First-principles data

Q: What does DFT (r2SCAN) give for an In atom (bonded to 6 O; 3.69 Å from the defect) at an O vacancy holding one H (charge -1; as H on metal; the missing O was bonded to 1 In, 1 Ga and 1 Zn; nearest metals In at 1.5 Å, Ga at 1.6 Å, Ga at 2.6 Å, Ga at 3.5 Å and Ga at 3.6 Å) in InGaZnO4 (amorphous) (remark: not checked against measurements; a learned potential made the glass; the structure isn't a minimum in HSE06; metals trap two of the electrons, and in HSE06 such forms are almost never as stable as charge +1; without the cell's charged background, about 0.2 eV higher per unit of positive charge; with the core hole its sign may differ)?
A: The ΔEB(In 1s, initial state) with respect to the pristine-film In average is -0.14 eV and the initial-state indium 1s core-electron binding energy minus that of the same atom without the defect is -0.04 eV.